Calculated properties

Formula & Space group & System & Method & Remark & Result \\
\hline
RhNi$_{3}$ (001) surface & Pmmn & 8.8 Å film & DFT (PBEsol) & - & calculated band gap 0.0 eV \\
GaAl3P2Sb2 & Cm & Sn substituting for Sb (site 2 of 2), 1 in 12 & DFT (PBEsol) & doubtful & substitution energy 0.8 eV \\